Computed values

Crystal; Symmetry; Functional; Result
Pt2In3; P-3m1, no. 164; GGA-PBEsol; "electrical resistivity due to phonon scattering at 300 K along the least resistive direction 8.38 uOhm cm; resistivity anisotropy ρ_max/ρ_min 1.84; phonon contribution to the electrical resistivity at 77 K (Ziman formula) 2.07 uOhm cm; phonon-limited TCR at 300 K 0.34 % per K; Drude scattering time τ at 300 K 17.9 fs; unscreened plasma energy ħω_p calculated with the PBEsol functional 5.25 eV"
Zr4CON2; I4/mmm, no. 139; GGA-PBEsol; "electrical resistivity due to phonon scattering at 300 K along the least resistive direction 12.02 uOhm cm; resistivity anisotropy ρ_max/ρ_min 2.21; resistivity of a square wire of width 8 nm at 300 K 18.7 uOhm cm"
Li2CuSn2; I41/amd, no. 141; GGA-PBEsol; "electrical resistivity due to phonon scattering at 300 K along the least resistive direction 10.75 uOhm cm; resistivity anisotropy ρ_max/ρ_min 1.18; phonon contribution to the electrical resistivity at 77 K (Ziman formula) 1.77 uOhm cm; phonon-limited TCR at 300 K 0.37 % per K; Drude scattering time τ at 300 K 15.8 fs; unscreened plasma energy ħω_p calculated with the PBEsol functional 5.22 eV"
NaHf3P4; R-3m, no. 166; GGA-PBEsol; "electrical resistivity due to phonon scattering at 300 K along the least resistive direction 52.42 uOhm cm; resistivity anisotropy ρ_max/ρ_min 10.90; phonon contribution to the electrical resistivity at 77 K (Ziman formula) 11.83 uOhm cm; phonon-limited TCR at 300 K 0.37 % per K; Drude scattering time τ at 300 K 8.5 fs; unscreened plasma energy ħω_p calculated with the PBEsol functional 2.77 eV"
NaTi2CO2; P-3m1, no. 164; r2SCAN meta-GGA; "electrical resistivity due to phonon scattering at 300 K along the least resistive direction 19.12 uOhm cm; resistivity anisotropy ρ_max/ρ_min 77.84; phonon-limited resistivity at 77 K from the Ziman formula (r2SCAN) 1.39 uOhm cm; r2SCAN phonon-limited TCR at 300 K 0.473 % per K; r2SCAN Drude scattering time τ at 300 K 10.7 fs; Drude plasma frequency calculated with r2SCAN 4.00 eV"
NaSn5; P-421m; r2SCAN meta-GGA; electrical resistivity due to phonon scattering at 300 K along the least resistive direction 26.99 uOhm cm
eta-Ti3N2; R-3m; r2SCAN meta-GGA; "electrical resistivity due to phonon scattering at 300 K along the least resistive direction 30.42 uOhm cm; resistivity anisotropy ρ_max/ρ_min 1.69; phonon-limited resistivity at 77 K from the Ziman formula (r2SCAN) 2.53 uOhm cm; r2SCAN phonon-limited TCR at 300 K 0.46 % per K; r2SCAN Drude scattering time τ at 300 K 14.5 fs; Drude plasma frequency calculated with r2SCAN 2.84 eV"
Sr2N; P-3m1; GGA-PBEsol; "electrical resistivity due to phonon scattering at 300 K along the least resistive direction 5.89 uOhm cm; resistivity anisotropy ρ_max/ρ_min 10.74; resistivity of a square wire of width 8 nm at 300 K 30.2 uOhm cm"
ZrTa2C2; R-3m, no. 166; GGA-PBEsol; "electrical resistivity due to phonon scattering at 300 K along the least resistive direction 14.07 uOhm cm; resistivity anisotropy ρ_max/ρ_min 1.11; phonon contribution to the electrical resistivity at 77 K (Ziman formula) 1.53 uOhm cm; phonon-limited TCR at 300 K 0.46 % per K; Drude scattering time τ at 300 K 24.3 fs; unscreened plasma energy ħω_p calculated with the PBEsol functional 3.72 eV"
LaScGeH; I4/mmm, no. 139; GGA-PBEsol; "electrical resistivity due to phonon scattering at 300 K along the least resistive direction 38.77 uOhm cm; resistivity anisotropy ρ_max/ρ_min 1.35; phonon contribution to the electrical resistivity at 77 K (Ziman formula) 6.83 uOhm cm; phonon-limited TCR at 300 K 0.377 % per K; Drude scattering time τ at 300 K 18.4 fs; unscreened plasma energy ħω_p calculated with the PBEsol functional 2.38 eV"
L12 LuGa3; -; GGA-PBEsol; "electrical resistivity due to phonon scattering at 300 K along the least resistive direction 11.61 uOhm cm; resistivity anisotropy ρ_max/ρ_min 1.00; phonon contribution to the electrical resistivity at 77 K (Ziman formula) 2.12 uOhm cm; phonon-limited TCR at 300 K 0.35 % per K; Drude scattering time τ at 300 K 7.8 fs; unscreened plasma energy ħω_p calculated with the PBEsol functional 7.35 eV"
LiRe2; P63/mmc; GGA-PBEsol; "electrical resistivity due to phonon scattering at 300 K along the least resistive direction 17.26 uOhm cm; resistivity anisotropy ρ_max/ρ_min 2.57; resistivity of a square wire of width 8 nm at 300 K 26.4 uOhm cm"